{"formula": "WRu5", "sg": "P-62m", "xc": "RPA@r2SCAN", "formation energy [eV/atom]": -0.04}
{"formula": "AlPO2S2", "sg": "P1", "xc": "SevenNet-0 (machine-learned potential)", "formation energy [eV/atom]": -1.53}
{"formula": "Ag2In3Sn", "sg": "Fmm2", "xc": "PET-OMat-S (machine-learned potential)", "formation energy [eV/atom]": -0.04}
{"formula": "Co4Ni2Al3In3", "sg": "I4/mmm", "xc": "AM05", "remark": "doubtful: it includes the strain energy of another functional's geometry", "formation energy [eV/atom]": -0.24}
{"formula": "YOsGe3", "sg": "I4mm", "xc": "vdW-DF3-opt1", "formation energy [eV/atom]": -0.43}
{"formula": "Cd2SiTe4", "sg": "I-42m", "xc": "GAM", "formation energy [eV/atom]": -0.24}
{"formula": "ZrSn3SSe7", "sg": "P3m1", "xc": "vdW-DF2", "formation energy [eV/atom]": -0.55}
{"formula": "Zr2TaB6", "sg": "P6/mmm", "xc": "r²SCAN", "formation energy [eV/atom]": -0.95}
{"formula": "TiMo3N4", "sg": "P-3m1", "xc": "r2SCAN+SOC", "formation energy [eV/atom]": -0.81}
{"formula": "TaVN2", "sg": "P-6", "xc": "PET-OMat-S (machine-learned potential)", "formation energy [eV/atom]": -1.11}
{"formula": "La2CoNiSe6", "sg": "R-3", "xc": "PBEsol", "formation energy [eV/atom]": -1.07}
{"formula": "BaAgGe", "sg": "P4/nmm", "xc": "PBEsol+D3(BJ)", "remark": "doubtful: it includes the strain energy of another functional's geometry", "formation energy [eV/atom]": -0.36}
{"formula": "WAl5", "sg": "R-3c", "xc": "PBEsol", "formation energy [eV/atom]": -0.15}
{"formula": "TiSb2O6F2", "sg": "P-3", "xc": "rVV10", "formation energy [eV/atom]": -1.89}
{"formula": "BaAgIn2Ge", "sg": "Imm2", "xc": "PBEsol", "formation energy [eV/atom]": -0.38}
{"formula": "RhAlCu4", "sg": "P4/mmm", "xc": "HSE06", "formation energy [eV/atom]": -0.08}